Within PBE, V2Be (space group I4/mmm) is found to have a density of 5.20 g/cm³, an energy above competing phases of 135 meV/atom, a cohesive energy of 4.81 eV/atom and a states at Fermi level of 0.93 per eV per atom.
Within PBEsol, YPd2Si2 (space group I4/mmm, tetragonal) is found to have a density of 7.15 g/cm³ and a states at Fermi level of 0.47 per eV per atom.
Within optB88-vdW, Pb2In2Te3 (space group R-3m, rhombohedral) is found to have a density of 7.08 g/cm³.
Within r²SCAN, BiHg2BeF7 (space group P1) is found to have a density of 7.40 g/cm³, an energy above competing phases of 28 meV/atom and a cohesive energy of 3.57 eV/atom.